Computed values

compound & symmetry & theory & result \\
\hline
intermetallic BaAuAl$_{3}$ & I4mm & r2SCAN & D(E$_{F}$) with spin-orbit interaction 0.44 per eV per atom \\
RhPdPtSb (rhodium palladium platinum antimonide) & P4/nmm & r2SCAN & D(E$_{F}$) with spin-orbit interaction 0.37 per eV per atom \\
Mn2Ni9Te & P4/mmm & r2SCAN & D(E$_{F}$) with spin-orbit interaction 0.46 per eV per atom \\
Sc4HfZn5 & P4/mmm & r2SCAN & D(E$_{F}$) with spin-orbit interaction 0.72 per eV per atom; cohesive energy per atom with spin-orbit coupling (SOC) 3.31 eV per atom \\
intermetallic Cu$_{4}$Au$_{3}$Al & P4/mmm & r2SCAN & D(E$_{F}$) with spin-orbit interaction 0.28 per eV per atom \\
VPd6Pt2 & Fmmm & r2SCAN & D(E$_{F}$) with spin-orbit interaction 0.99 per eV per atom \\
La$_{4}$CoSnSb (lanthanum cobalt tin antimonide) & Cmcm & r2SCAN & D(E$_{F}$) with spin-orbit interaction 0.47 per eV per atom \\
Ba$_{2}$Pt$_{3}$AuSi$_{4}$ (barium platinum gold silicide) & P$\bar{4}$m2 & r2SCAN & D(E$_{F}$) with spin-orbit interaction 0.48 per eV per atom \\
WNi$_{12}$Ge$_{3}$ (tungsten nickel germanide) & P4/mmm & r2SCAN & D(E$_{F}$) with spin-orbit interaction 0.56 per eV per atom \\
intermetallic W$_{7}$Co$_{6}$ & R$\bar{3}$m & r2SCAN & D(E$_{F}$) with spin-orbit interaction 0.73 per eV per atom; cohesive energy per atom with spin-orbit coupling (SOC) 6.13 eV per atom \\
Cs$_{4}$La$_{3}$PaSe$_{8}$ (cesium lanthanum protactinium selenide) & R$\bar{3}$m & r²SCAN+rVV10 & D(E$_{F}$) with spin-orbit interaction 0.44 per eV per atom \\
HfGa2 & I41/amd & r2SCAN & D(E$_{F}$) with spin-orbit interaction 0.30 per eV per atom \\